Formula & Case & Method & Remark & O 1s binding energy shift in the initial-state approximation, relative to the O mean in the pristine film [eV] & O 1s binding energy shift without final-state effects, relative to the same atom in the absence of the defect [eV] \\
\hline
indium gallium oxide (amorphous, 2 In per 1 Ga) & O atom (bonded to 1 In and 2 Ga; 3.44 Å from the defect) at interstitial H (charge +1; as a hydroxyl; nearest metals In at 2.6 Å, In at 2.8 Å, In at 2.8 Å, Ga at 3.3 Å and In at 3.6 Å) & r2SCAN meta-GGA & not checked against measurements; a learned potential made the glass; without the cell's charged background, about 0.2 eV higher per unit of positive charge; with the core hole its sign may differ & -0.43 & -0.32 \\
amorphous multicomponent oxide with In, Ga and Zn cations in a mole ratio of 2:1:2 & O atom (bonded to 2 Ga and 1 Zn; 2.86 Å from the defect) at an O vacancy with one H 3.2 Å away (charge -1; as H on metal; the missing O was bonded to 1 In, 1 Ga and 2 Zn; the metals nearest to the vacant site are Ga at 1.5 Å, In at 1.9 Å, Zn at 2.2 Å, In at 3.0 Å and In at 3.6 Å) & r2SCAN meta-GGA & not checked against measurements; a learned potential made the glass; metals trap two of the electrons, and in HSE06 such forms are almost never as stable as charge +1; without the cell's charged background, about 0.2 eV higher per unit of positive charge; with the core hole its sign may differ & 0.43 & 0.01 \\
amorphous multicomponent oxide with In, Ga and Zn cations in a mole ratio of 1:4:1 & O atom (bonded to 1 In and 2 Ga; 2.76 Å from the defect) at an O vacancy (charge 0; the missing O was bonded to 3 Ga; nearest metals Ga at 1.4 Å, Ga at 1.7 Å, Ga at 2.4 Å, Ga at 3.5 Å and In at 3.6 Å) & r2SCAN meta-GGA & not checked against measurements; a learned potential made the glass; with the core hole its sign may differ & 0.19 & -0.05 \\
non-crystalline In$_{2}$O$_{3}$ & O atom (bonded to 4 In; 2.49 Å from the defect) at an O vacancy (charge +2; the missing O was bonded to 3 In; nearest metals In at 2.2 Å, In at 2.4 Å, In at 2.6 Å, In at 3.0 Å and In at 3.4 Å) & r2SCAN meta-GGA & not checked against measurements; a learned potential made the glass; without the cell's charged background, about 0.2 eV higher per unit of positive charge; with the core hole its sign may differ & 0.11 & 0.16 \\
amorphous multicomponent oxide with In, Ga and Zn cations in a mole ratio of 1:2:1 & O atom (bonded to 2 Ga and 1 Zn; to 3 Ga without the defect; 2.60 Å from the defect) at an O vacancy with one H 2.4 Å away (charge -1; as H on metal; the missing O was bonded to 3 Ga; the metals nearest to the vacant site are Ga at 1.4 Å, Zn at 2.0 Å, Ga at 2.3 Å, Zn at 3.0 Å and Ga at 3.2 Å) & r2SCAN meta-GGA & not checked against measurements; a learned potential made the glass; metals trap two of the electrons, and in HSE06 such forms are almost never as stable as charge +1; without the cell's charged background, about 0.2 eV higher per unit of positive charge; with the core hole its sign may differ & -0.71 & -0.41 \\
gallium zinc oxide (amorphous, 5 Ga per 1 Zn) & O atom (bonded to 1 Ga and 2 Zn; 2.79 Å from the defect) at an O vacancy holding one H (charge -1; as H on metal; the missing O was bonded to 3 Ga; nearest metals Ga at 1.6 Å, Ga at 2.1 Å, Ga at 2.2 Å, Zn at 3.2 Å and Ga at 3.6 Å) & r2SCAN meta-GGA & not checked against measurements; a learned potential made the glass; metals trap two of the electrons; without the cell's charged background, about 0.2 eV higher per unit of positive charge; with the core hole its sign may differ & -0.54 & -0.09 \\
gallium zinc oxide (amorphous, 1 Ga per 1 Zn) & O atom (bonded to 2 Ga and 1 Zn; 2.48 Å from the defect) at interstitial H (charge -1; as H on metal; nearest metals Ga at 1.5 Å, Zn at 2.1 Å, Ga at 2.7 Å, Zn at 2.9 Å and Ga at 3.1 Å) & r2SCAN meta-GGA & not checked against measurements; a learned potential made the glass; usually not the lowest form at this charge; includes a lasting rearrangement of the glass; without the cell's charged background, about 0.2 eV higher per unit of positive charge; with the core hole its sign may differ & -0.33 & -0.15 \\
amorphous InGaZnO4 of low density (5.24 g/cm³) & O atom (bonded to 3 Ga; 3.45 Å from the defect) at an O vacancy holding one H (charge -1; as H on metal; the missing O was bonded to 2 In and 1 Zn; nearest metals In at 1.5 Å, In at 1.8 Å, Zn at 2.1 Å, Ga at 3.3 Å and Zn at 3.5 Å) & r2SCAN meta-GGA & not checked against measurements; a learned potential made the glass; it may ionize in a larger cell; metals trap two of the electrons, and in HSE06 such forms are almost never as stable as charge +1; without the cell's charged background, about 0.2 eV higher per unit of positive charge; with the core hole its sign may differ & 0.00 & -0.25 \\
non-crystalline Ga$_{2}$O$_{3}$ & O atom (bonded to 3 Ga; 1.99 Å from the defect) at interstitial H (charge -1; as a hydroxyl; nearest metals Ga at 2.4 Å, Ga at 2.5 Å, Ga at 2.7 Å, Ga at 2.9 Å and Ga at 3.2 Å) & r2SCAN meta-GGA & not checked against measurements; a learned potential made the glass; metals trap two of the electrons; includes a lasting rearrangement of the glass; without the cell's charged background, about 0.2 eV higher per unit of positive charge; with the core hole its sign may differ & -0.71 & -0.12 \\
amorphous multicomponent oxide with In, Ga and Zn cations in a mole ratio of 4:1:1 & O atom (bonded to 3 In; 3.25 Å from the defect) at an O vacancy with one H 3.7 Å away (charge -1; as H on metal; the missing O was bonded to 4 In; the metals nearest to the vacant site are Ga at 1.7 Å, In at 1.7 Å, In at 1.8 Å, In at 3.2 Å and Zn at 3.6 Å) & r2SCAN meta-GGA & not checked against measurements; a learned potential made the glass; it may ionize in a larger cell; metals trap two of the electrons, and in HSE06 such forms are almost never as stable as charge +1; without the cell's charged background, about 0.2 eV higher per unit of positive charge; with the core hole its sign may differ & -0.47 & -0.07 \\
gallium zinc oxide (amorphous, 2 Ga per 1 Zn) & O atom (bonded to 2 Ga and 1 Zn; to 3 Ga without the defect; 3.86 Å from the defect) at interstitial H (charge -1; as a hydroxyl; nearest metals Ga at 2.3 Å, Zn at 2.5 Å, Ga at 2.7 Å, Zn at 2.8 Å and Ga at 2.9 Å) & r2SCAN meta-GGA & not checked against measurements; a learned potential made the glass; metals trap two of the electrons; without the cell's charged background, about 0.2 eV higher per unit of positive charge; with the core hole its sign may differ & -0.30 & -0.77 \\
gallium zinc oxide (amorphous, 1 Ga per 5 Zn) & O atom (bonded to 4 Zn; 2.87 Å from the defect) at interstitial H (charge -1; as H on metal; nearest metals Zn at 1.6 Å, Zn at 1.7 Å, Zn at 2.7 Å, Zn at 2.9 Å and Zn at 3.0 Å) & r2SCAN meta-GGA & not checked against measurements; a learned potential made the glass; usually not the lowest form at this charge; includes a lasting rearrangement of the glass; without the cell's charged background, about 0.2 eV higher per unit of positive charge; with the core hole its sign may differ & -0.94 & -0.52 \\
indium gallium oxide (amorphous, 1 In per 5 Ga) & O atom (bonded to 3 Ga; 3.46 Å from the defect) at an O vacancy with one H 2.2 Å away (charge -1; as H on metal; the missing O was bonded to 3 Ga; the metals nearest to the vacant site are Ga at 1.5 Å, Ga at 1.6 Å, Ga at 2.2 Å, In at 3.2 Å and Ga at 3.4 Å) & r2SCAN meta-GGA & not checked against measurements; a learned potential made the glass; metals trap two of the electrons, and in HSE06 such forms are almost never as stable as charge +1; without the cell's charged background, about 0.2 eV higher per unit of positive charge; with the core hole its sign may differ & -0.28 & -0.18 \\
amorphous multicomponent oxide with In, Ga and Zn cations in a mole ratio of 10:1:1 & O atom (bonded to 2 In and 1 Ga; 2.85 Å from the defect) at interstitial H (charge -1; as a hydroxyl; nearest metals In at 2.7 Å, In at 2.8 Å, In at 2.8 Å, In at 3.0 Å and In at 3.0 Å) & r2SCAN meta-GGA & not checked against measurements; a learned potential made the glass; metals trap two of the electrons, and in HSE06 such forms are almost never as stable as charge +1; includes a lasting rearrangement of the glass; without the cell's charged background, about 0.2 eV higher per unit of positive charge; with the core hole its sign may differ & 0.10 & -0.19 \\
amorphous multicomponent oxide with In, Ga and Zn cations in a mole ratio of 3:1:1 & O atom (bonded to 1 In, 2 Ga and 1 Zn; 2.80 Å from the defect) at an O vacancy (charge 0; the missing O was bonded to 2 In, 1 Ga and 1 Zn; nearest metals Ga at 1.4 Å, In at 2.0 Å, In at 2.2 Å, Zn at 2.6 Å and Ga at 3.2 Å) & r2SCAN meta-GGA & not checked against measurements; a learned potential made the glass; it may ionize in a larger cell; with the core hole its sign may differ & 0.11 & -0.11 \\
amorphous In-Ga-Zn oxide (In:Ga:Zn = 1:3:6) & O atom (bonded to 1 In, 1 Ga and 2 Zn; 2.99 Å from the defect) at an O vacancy (charge 0; the missing O was bonded to 1 Ga and 2 Zn; nearest metals Zn at 1.3 Å, Ga at 1.6 Å, Ga at 2.8 Å, Zn at 2.9 Å and Zn at 3.4 Å) & r2SCAN meta-GGA & not checked against measurements; a learned potential made the glass; with the core hole its sign may differ & 0.19 & 0.07 \\
indium gallium oxide (amorphous, 3 In per 1 Ga) & O atom (bonded to 3 In and 1 Ga; 2.98 Å from the defect) at an O vacancy holding one H (charge -1; as H on metal; the missing O was bonded to 2 In and 2 Ga; nearest metals Ga at 1.8 Å, In at 2.3 Å, In at 2.6 Å, Ga at 3.4 Å and Ga at 3.5 Å) & r2SCAN meta-GGA & not checked against measurements; a learned potential made the glass; the structure isn't a minimum in HSE06; it may ionize in a larger cell; metals trap two of the electrons, and in HSE06 such forms are almost never as stable as charge +1; includes a lasting rearrangement of the glass; without the cell's charged background, about 0.2 eV higher per unit of positive charge; with the core hole its sign may differ & 0.13 & -0.09 \\
amorphous multicomponent oxide with In, Ga and Zn cations in a mole ratio of 1:1:2 & O atom (bonded to 2 Ga and 1 Zn; 3.66 Å from the defect) at an O vacancy (charge 0; the missing O was bonded to 2 Ga and 1 Zn; nearest metals Zn at 1.5 Å, Ga at 1.8 Å, Ga at 2.1 Å, Zn at 3.1 Å and Zn at 3.3 Å) & r2SCAN meta-GGA & not checked against measurements; a learned potential made the glass; includes a lasting rearrangement of the glass; with the core hole its sign may differ & -0.22 & -0.03 \\
amorphous In-Zn oxide (In:Zn = 1:1) & O atom (bonded to 3 In; 2.57 Å from the defect) at interstitial H (charge -1; as a hydroxyl; nearest metals In at 2.6 Å, In at 2.7 Å, In at 3.2 Å, In at 3.2 Å and In at 3.4 Å) & r2SCAN meta-GGA & not checked against measurements; a learned potential made the glass; it may ionize in a larger cell; metals trap two of the electrons, and in HSE06 such forms are almost never as stable as charge +1; without the cell's charged background, about 0.2 eV higher per unit of positive charge; with the core hole its sign may differ & -0.21 & 0.02 \\
amorphous multicomponent oxide with In, Ga and Zn cations in a mole ratio of 1:3:2 & O atom (bonded to 1 In, 1 Ga and 2 Zn; 3.69 Å from the defect) at an O vacancy (charge +2; the missing O was bonded to 2 In, 1 Ga and 1 Zn; nearest metals Zn at 2.2 Å, In at 2.3 Å, In at 2.3 Å, Ga at 2.9 Å and Ga at 3.2 Å) & r2SCAN meta-GGA & not checked against measurements; a learned potential made the glass; without the cell's charged background, about 0.2 eV higher per unit of positive charge; with the core hole its sign may differ & 0.39 & 0.07 \\
gallium zinc oxide (amorphous, 1 Ga per 2 Zn) & O atom (bonded to 1 Ga and 3 Zn; 3.36 Å from the defect) at an O vacancy with one H 4.0 Å away (charge -1; as H on metal; the missing O was bonded to 1 Ga and 2 Zn; the metals nearest to the vacant site are Zn at 1.4 Å, Zn at 1.7 Å, Ga at 2.1 Å, Ga at 3.1 Å and Zn at 3.2 Å) & r2SCAN meta-GGA & not checked against measurements; a learned potential made the glass; metals trap two of the electrons, and in HSE06 such forms are almost never as stable as charge +1; without the cell's charged background, about 0.2 eV higher per unit of positive charge; with the core hole its sign may differ & -0.35 & 0.01 \\
indium zinc oxide (amorphous, 5 In per 1 Zn) & O atom (bonded to 4 In; to 3 In without the defect; 2.83 Å from the defect) at an O vacancy with one H 2.8 Å away (charge -1; as H on metal; the missing O was bonded to 3 In; the metals nearest to the vacant site are In at 1.5 Å, In at 1.9 Å, In at 2.3 Å, In at 2.8 Å and In at 3.4 Å) & r2SCAN meta-GGA & not checked against measurements; a learned potential made the glass; metals trap two of the electrons, and in HSE06 such forms are almost never as stable as charge +1; without the cell's charged background, about 0.2 eV higher per unit of positive charge; with the core hole its sign may differ & 0.26 & 0.45 \\
amorphous multicomponent oxide with In, Ga and Zn cations in a mole ratio of 3:1:2 & O atom (bonded to 2 In and 2 Ga; 3.58 Å from the defect) at an O vacancy holding two H (charge 0; as two H on metals; the missing O was bonded to 4 In; nearest metals In at 2.1 Å, In at 2.2 Å, In at 2.5 Å, In at 2.5 Å and Ga at 3.6 Å) & r2SCAN meta-GGA & not checked against measurements; a learned potential made the glass; with the core hole its sign may differ & 0.60 & 0.11 \\
amorphous In-Ga oxide (In:Ga = 1:1) & O atom (bonded to 2 In and 1 Ga; 2.74 Å from the defect) at interstitial H (charge -1; as H on metal; nearest metals Ga at 1.7 Å, In at 1.8 Å, Ga at 2.7 Å, In at 3.1 Å and Ga at 3.3 Å) & r2SCAN meta-GGA & not checked against measurements; a learned potential made the glass; usually not the lowest form at this charge; includes a lasting rearrangement of the glass; without the cell's charged background, about 0.2 eV higher per unit of positive charge; with the core hole its sign may differ & -0.16 & 0.05 \\
indium gallium oxide (amorphous, 1 In per 2 Ga) & O atom (bonded to 1 In and 3 Ga; 3.91 Å from the defect) at interstitial H (charge -1; as H on metal; nearest metals In at 1.8 Å, Ga at 1.9 Å, Ga at 2.6 Å, In at 2.7 Å and Ga at 3.2 Å) & r2SCAN meta-GGA & not checked against measurements; a learned potential made the glass; usually not the lowest form at this charge; without the cell's charged background, about 0.2 eV higher per unit of positive charge; with the core hole its sign may differ & -0.01 & -0.07 \\
amorphous In-Zn oxide (In:Zn = 2:1) & O atom (bonded to 4 In; 3.72 Å from the defect) at two interstitial H from a split H2 (charge 0; as one H on metal and a hydroxyl; the metals nearest to either H are Zn at 1.6 Å, Zn at 1.7 Å, In at 2.6 Å, Zn at 2.6 Å and In at 2.6 Å) & r2SCAN meta-GGA & not checked against measurements; a learned potential made the glass; with the core hole its sign may differ & 0.10 & 0.12 \\
indium zinc oxide (amorphous, 1 In per 2 Zn) & O atom (bonded to 2 In and 2 Zn; 2.23 Å from the defect) at an O vacancy (charge +2; the missing O was bonded to 5 Zn; nearest metals Zn at 2.0 Å, Zn at 2.1 Å, Zn at 2.1 Å, Zn at 2.5 Å and Zn at 2.5 Å) & r2SCAN meta-GGA & not checked against measurements; a learned potential made the glass; includes a lasting rearrangement of the glass; without the cell's charged background, about 0.2 eV higher per unit of positive charge; with the core hole its sign may differ & 0.14 & 0.26 \\
amorphous multicomponent oxide with In, Ga and Zn cations in a mole ratio of 5:1:6 & O atom (bonded to 2 In and 2 Zn; 2.83 Å from the defect) at an O vacancy holding one H (charge +1; as H on metal; the missing O was bonded to 4 Zn; nearest metals Zn at 1.9 Å, Zn at 1.9 Å, Zn at 1.9 Å, Zn at 2.2 Å and Ga at 3.4 Å) & r2SCAN meta-GGA & not checked against measurements; a learned potential made the glass; without the cell's charged background, about 0.2 eV higher per unit of positive charge; with the core hole its sign may differ & 0.42 & 0.15 \\
amorphous In-Zn oxide (In:Zn = 1:3) & O atom (bonded to 1 In and 3 Zn; 2.51 Å from the defect) at an O vacancy with one H 2.1 Å away (charge -1; as H on metal; the missing O was bonded to 2 In and 2 Zn; the metals nearest to the vacant site are Zn at 1.7 Å, In at 2.0 Å, Zn at 2.3 Å, In at 2.6 Å and Zn at 2.6 Å) & r2SCAN meta-GGA & not checked against measurements; a learned potential made the glass; it may ionize in a larger cell; metals trap two of the electrons, and in HSE06 such forms are almost never as stable as charge +1; without the cell's charged background, about 0.2 eV higher per unit of positive charge; with the core hole its sign may differ & -0.50 & -0.36 \\
amorphous multicomponent oxide with In, Ga and Zn cations in a mole ratio of 2:3:1 & O atom (bonded to 1 In and 2 Ga; 2.54 Å from the defect) at interstitial H (charge -1; as a hydroxyl; nearest metals Ga at 2.5 Å, In at 2.7 Å, Ga at 2.9 Å, In at 2.9 Å and Ga at 3.1 Å) & r2SCAN meta-GGA & not checked against measurements; a learned potential made the glass; metals trap two of the electrons, and in HSE06 such forms are almost never as stable as charge +1; without the cell's charged background, about 0.2 eV higher per unit of positive charge; with the core hole its sign may differ & -0.27 & 0.11 \\
amorphous multicomponent oxide with In, Ga and Zn cations in a mole ratio of 3:2:1 & O atom (bonded to 1 In, 2 Ga and 1 Zn; 3.13 Å from the defect) at an O vacancy (charge 0; the missing O was bonded to 3 In and 1 Zn; nearest metals In at 1.9 Å, Zn at 1.9 Å, In at 2.1 Å, In at 3.2 Å and Zn at 3.5 Å) & r2SCAN meta-GGA & not checked against measurements; a learned potential made the glass; it may ionize in a larger cell; with the core hole its sign may differ & 0.23 & -0.18 \\
amorphous multicomponent oxide with In, Ga and Zn cations in a mole ratio of 2:1:3 & O atom (bonded to 4 Zn; 3.55 Å from the defect) at an O vacancy (charge 0; the missing O was bonded to 3 In and 1 Zn; nearest metals In at 2.2 Å, In at 2.3 Å, Zn at 2.4 Å, Zn at 3.2 Å and Zn at 3.2 Å) & r2SCAN meta-GGA & not checked against measurements; a learned potential made the glass; it may ionize in a larger cell; includes a lasting rearrangement of the glass; with the core hole its sign may differ & 0.05 & 0.10 \\